Simulation summary

When neutral antisite Mg on the Ti sublattice (MgTi) in a sheet of magnesium metatitanate (30-atom cell) is calculated with DFT-PBEsol (remark: doubtful), the ionization energy is 4.98 eV.
We ran SevenNet-l3i5 (machine-learned potential) on a neutral N vacancy (next to 3 Hf and 3 Zr) in HfZrN2 in P-3m1 (32-atom cell, from the pure elements) and found that its formation enthalpy is 3.26 eV.
We ran rev-vdW-DF2 on ordered In₀.₂₅Ga₀.₇₅Se in No. 8 and found that its electron effective mass m* is 0.08 m0.
We ran DFT (LDA) on the (100) surface of CsPbBr3 in I4/mcm (7.9 Å film) and found that its mean nearest-neighbour (NN) spacing is 2.952 Å, its film thickness t from the outermost nuclear positions is 6.651 Å and its smallest interatomic separation is 2.743 Å.